Calculated properties

underdense amorphous InGaZnO$_{4}$ of density 5.24 g/cm³, Ga atom (neighbours O at 1.82, 1.85, 1.86 and 1.91 Å; nearest metal Ga at 2.76 Å; 1.93 Å from the defect) at an O vacancy (charge +2; the missing O was bonded to 1 In and 2 Ga; nearest metals Ga at 1.9 Å, Ga at 2.2 Å, In at 2.7 Å, Ga at 3.2 Å and Zn at 3.5 Å) by r2SCAN meta-GGA (remark: such values missed their lab check; a learned potential made the glass) => quadrupole coupling C_Q of ⁷¹Ga 28.8 MHz, field-gradient asymmetry η 0.20